Simulation summary

Samarium incorporated on the barium sublattice (Sm_Ba) in Ba3 Mg1 O9 Sb2 (space group P63/mmc) (2b (0 0 0.25), allowed μ_i giving the lowest defect E_form) was studied in r2SCAN with HSE06 band edges, where its formation energy with Fermi level in mid gap equals 1.09 eV.

InGa2F9 (space group P321) was studied in DFT (r2SCAN), where its rms displacement along one axis at 0 K (In) equals 0.035 Å, its rms displacement along one axis at 0 K (Ga) equals 0.037 Å and its rms displacement along one axis at 0 K (F) equals 0.063 Å.

Cl3 H1 (space group P-1) was studied in r2SCAN+rVV10 shifted to the HSE06 gap, where its Abbe number equals 27.

Within DFT (r2SCAN), B2 Np1 Pt6 (space group P6/mmm) is found to have a field gradient Vzz (Pt) of 17.4 ×10²¹ V/m², a field gradient's asymmetry (Pt) of 0.09, a field gradient Vzz (B) of -0.12 ×10²¹ V/m², a quadrupole coupling size (B) of 0.114 MHz and a highest NQR line (B) of 0.057 MHz.

Within r2SCAN shifted to the HSE06 gap+SOC, Cs1 Se4 Tl1 (space group Cm) is found to have a refractive index at long wavelengths of 5.11.

Within r2SCAN with HSE06 band edges, the hydrogen interstitial (H_i) in F1 Nd1 S1 (space group P4/nmm) (in the growth limit that most favours this defect) is found to have a formation energy with Fermi level at valence band top (charge +1) of 0.10 eV.

Within r2SCAN+rVV10, La3PN (space group P21/m) is found to have a resistivity times mean free path along worst axis of 183 ×10⁻¹⁶ Ω m².

MgHg(SO4)2 (space group C2/m) was studied in DFT (r2SCAN), where its field gradient Vzz (Hg) equals -40.7 ×10²¹ V/m² and its field gradient's asymmetry (Hg) equals 0.32.

Within DFT (r2SCAN), Au2 Zn1 (space group I4/mmm) is found to have a field gradient Vzz (Au) of 3.28 ×10²¹ V/m², a field gradient's asymmetry (Au) of 0.00, a quadrupole coupling size (Au) of 43.4 MHz and a highest NQR line (Au) of 21.7 MHz.

Within r2SCAN+rVV10, the 189Os Mössbauer spectrum of Br4 Cs2 O2 Os1 (space group I4/mmm) is found to have a quadrupole coupling (Os) of -51.84 mm/s, a field gradient Vzz (Os) of -72.8 ×10²¹ V/m² and a field gradient's asymmetry (Os) of 0.00.

Within r2SCAN+SOC, O4 Ru1 Sr1 (space group I41/amd) is found to have a magnetic anisotropy constant of 0.32 MJ/m³ and a magnetic anisotropy energy of 0.20 meV per magnetic atom.

Within r2SCAN+SOC, Y3Mn2C6 (space group P63/m) is found to have an orbital moments (spins along c, Y) of -0.005 μB and an orbital moments (spins along a, Y) of -0.004 μB.

Within r2SCAN with HSE06 band edges, nickel incorporated on the niobium sublattice (Ni_Nb) in foordite (tin niobate) is found to have a transition level above valence band (-2/-3) of 0.30 eV.

Within r2SCAN+SOC, Co2 Ir3 Ni1 (space group Cmmm) is found to have an orbital moments (spins along c, Ni) of 0.012 μB.

ordered AgIn0.5Ga0.5Te2 (space group I-4) was studied in r2SCAN+rVV10 and r2SCAN, where its hole polaron mass equals 0.31 m_e.

Within DFT (r2SCAN), B2 Ca1 La1 Pt8 (space group P6/mmm) is found to have a field gradient Vzz (B) of -0.33 ×10²¹ V/m², a quadrupole coupling size (B) of 0.327 MHz and a highest NQR line (B) of 0.164 MHz.

Within DFT (r2SCAN), a neutral missing germanium atom (V_Ge) in stannite-type copper zinc germanium sulfide (Ge-rich conditions) (remark: ends as Cu on Ge's site beside a vacancy of Cu) is found to have a defect formation energy of 2.2 eV.

Within DFT (r2SCAN), HgCo(SCN)4 (space group I-4) is found to have a rms displacement at 298 K (N, c) of 0.226 Å, a rms displacement at 298 K (N, perpendicular to c) of 0.192 Å, a rms displacement at 298 K (S, c) of 0.216 Å and a rms displacement at 298 K (S, perpendicular to c) of 0.193 Å.

Ga1 Sn1 V4 (space group P4/mmm) was studied in r2SCAN+SOC, where its magnetic anisotropy constant equals -0.26 MJ/m³ and its magnetic anisotropy energy equals -0.037 meV per magnetic atom.

Au1 Pd6 Pt1 (space group C2/m) was studied in r2SCAN+SOC, where its orbital moments (spins along [301], Pt) equals 0.256 μB, its orbital moments (spins along [301], Au) equals 0.025 μB, its orbital moments (spins along [0.14 0 1], Pt) equals 0.236 μB and its orbital moments (spins along [0.14 0 1], Au) equals 0.032 μB.

Within HSE06+SOC, ordered SnTe0.25S0.75 (space group Pm) is found to have a undoped conductivity over relaxation time (best conducting, 300 K) of 9e-06 ×10¹⁸ per Ω m s and a undoped conductivity over relaxation time (second, 300 K) of 8.3e-06 ×10¹⁸ per Ω m s.

Ba2 F8 Sr1 (space group C2/m) was studied in r2SCAN shifted to the HSE06 gap, where its Abbe number equals 9.9.

Holes in Ca1 N1 P1 Sr2 (space group P4/mmm) was studied in HSE06+SOC, where its Seebeck coefficient at 300 K (doping 1e+18 per cm³) equals 436 μV/K, its Seebeck coefficient at 300 K (doping 1e+19 per cm³) equals 246 μV/K, its Seebeck coefficient at 300 K (doping 1e+20 per cm³) equals 98 μV/K and its Seebeck coefficient at 300 K (doping 1e+21 per cm³) equals 33 μV/K.

Within DFT (r2SCAN), Au6 Cr2 Pd1 (space group C2/m) is found to have a field gradient Vzz (Cr) of -0.38 ×10²¹ V/m².

Within r2SCAN+SOC, Au1 Fe2 Ni6 (space group C2/m) is found to have a magnetic anisotropy constant of 0.32 MJ/m³, a magnetic anisotropy energy of 0.026 meV per magnetic atom, a magnetic anisotropy field of 0.71 T, a magnetic hardness parameter of 0.55 and a bound on the energy product of 263 kJ/m³.

Cl8 Hg2 K1 Tl1 (space group P-1) was studied in r2SCAN+rVV10, where its field gradient Vzz (Hg) equals -47.4 ×10²¹ V/m², its field gradient's asymmetry (Hg) equals 0.32, its quadrupole coupling size (Hg) equals 444 MHz and its highest NQR line (Hg) equals 226 MHz.

Within r2SCAN+rVV10, a WS2(0001) (P63/mmc)/GaPO4(0001) (P3121) junction is found to have a shortest distance across of 2.74 Å and an interface dipole of -0.72 eV.

Within DFT (r2SCAN), the 197Au Mössbauer spectrum of Au3 Hf3 Rh2 (space group P-62m) is found to have a quadrupole splitting (Au) of 3.33 mm/s, a field gradient Vzz (Au) of 31.2 ×10²¹ V/m² and a field gradient's asymmetry (Au) of 0.21.

amorphous Sb25Se75 was studied in DFT (r2SCAN), where its static dielectric constant equals 15.257.

Au1 Na3 O3 (space group P42/mnm) was studied in DFT (r2SCAN), where its field gradient Vzz (Au) equals 21.7 ×10²¹ V/m², its field gradient's asymmetry (Au) equals 0.29, its quadrupole coupling size (Au) equals 287 MHz and its highest NQR line (Au) equals 146 MHz.

Within r2SCAN+SOC, Ge1 Rh1 V2 (space group P21/m) is found to have a magnetic anisotropy energy of 0.036 meV per magnetic atom.

Rb (space group Im-3m) was studied in PBE+D3, where its isotropic shear modulus equals 1.06 GPa, its isotropic Young's modulus equals 2.86 GPa, its isotropic Poisson's ratio equals 0.349, its elastic constant C11 equals 3.6 GPa, its elastic constant C12 equals 3.0 GPa and its elastic constant C13 equals 3.0 GPa. As measured, Rb (Im-3m) has a shear modulus of 0.91 GPa (bcc), a Young's modulus of 2.35 GPa (bcc, 300 K, annealed), a Poisson's ratio of 0.3 (bcc), a C11 of 2.96 GPa (cubic, single crystal, 170 K) and a C12 of 2.5 GPa (cubic, single crystal, 170 K).